TaW$_{3}$S$_{8}$ in Pmm2, #25, under biaxial strain of +2% in the (010) plane; DFT-r2SCAN; near-Fermi-level density of states (DOS, window half-width ≈ 0.4 eV) 0.193 states/eV per atom
filled skutterudite LaFe$_{4}$Sb$_{12}$; DFT-PBE; near-Fermi-level density of states (DOS, window half-width ≈ 0.4 eV) 0.359 states/eV per atom; spin polarization near the Fermi level -21.26 %
WMo$_{5}$N$_{6}$ in C2/m, #12, +2% strain applied along the [010] axis; DFT (LDA); near-Fermi-level density of states (DOS, window half-width ≈ 0.4 eV) 0.469 states/eV per atom
InAl5N5Sb in P3m1, -2% biaxial strain in the (0001) plane; DFT-PBEsol; near-Fermi-level density of states (DOS, window half-width ≈ 0.4 eV) 0.131 states/eV per atom; average in-plane stress (tensile positive) -6.604 GPa
Co$_{11}$Pd$_{3}$ in P3m1, #156; DFT-PBEsol; near-Fermi-level density of states (DOS, window half-width ≈ 0.4 eV) 0.907 states/eV per atom; spin polarization near the Fermi level -61.73 %; largest atomic spin magnetic moment 1.846 μB
Pd5NiTe6 in P-3m1; DFT (LDA); near-Fermi-level density of states (DOS, window half-width ≈ 0.4 eV) 0.533 states/eV per atom
HfGeN2 in P4/mmm; DFT-PBEsol; near-Fermi-level density of states (DOS, window half-width ≈ 0.4 eV) 0.280 states/eV per atom
Ti3Nb3Al2C4 in P3m1; DFT-PBEsol; near-Fermi-level density of states (DOS, window half-width ≈ 0.4 eV) 0.323 states/eV per atom
Cu$_{4}$BiAs$_{3}$S$_{4}$ in Pm, #6, under biaxial strain of +1.6% in the (001) plane; DFT-PBEsol (remark: doubtful: the average over energy may be far from the value at the Fermi level itself, and can even change the other way); near-Fermi-level density of states (DOS, window half-width ≈ 0.4 eV) 0.132 states/eV per atom
HfZrNbN3 in P-3m1; DFT-PBEsol; near-Fermi-level density of states (DOS, window half-width ≈ 0.4 eV) 0.343 states/eV per atom
ZrCd$_{2}$ in P6$_{3}$/mmc, #194; DFT-PBEsol (remark: doubtful); near-Fermi-level density of states (DOS, window half-width ≈ 0.4 eV) 1.073 states/eV per atom
orthorhombic Ni$_{2}$Ge, under biaxial strain of -3% in the (100) plane; DFT (LDA); near-Fermi-level density of states (DOS, window half-width ≈ 0.4 eV) 0.435 states/eV per atom